Simulation summary

PET-OMat-S (machine-learned potential) gives orthorhombic Cd5ZnP2Bi2 (Cmmm, No. 65) a formation energy of 0.1 eV/atom.

DFT (PBE) predicts that InAlBi2 (R-3m) has a formation energy of 0.1 eV/atom.

PET-MAD-S 1.6 (machine-learned potential) gives Ga2AlAs2Sb (P3m1) a formation energy of -0.4 eV/atom.

r2SCAN+D3(BJ) predicts that a sheet of Sb6SSe4Te4 (Cm) (1 layer) has a formation energy of -0.2 eV/atom.

DFT (PBE) predicts that tetragonal LiSr2ReO6 (I4/m, No. 87) (remark: doubtful: it includes the strain energy of another functional's geometry) has a formation energy of -2.4 eV/atom.

r2SCAN meta-GGA gives orthorhombic MgCdZn2O4 (Amm2, No. 38) a formation energy of -1.8 eV/atom.

DFT (PBEsol) gives Na4SiGeS4O2 (Cm) (remark: doubtful: it includes the strain energy of another functional's geometry) a formation energy of -1.4 eV/atom.

DFT (PBE) predicts that Ru2CoCuAl2 (Cmmm) has a formation energy of -0.3 eV/atom.